{"formula": "monoclinic FePO₄", "xc": "HSE06", "calculated band gap [eV]": 4.15}
{"formula": "Ba₄Si₂Te₅Se₃", "sg": "P1, triclinic", "xc": "r2SCAN+rVV10", "elastic constant (C44) [GPa]": 20.1, "elastic constant (C55) [GPa]": 17.8, "elastic constant (C66) [GPa]": 10.8, "elastic constant (C14) [GPa]": -0.5, "elastic constant (C15) [GPa]": 1.2, "elastic constant (C16) [GPa]": -1.4}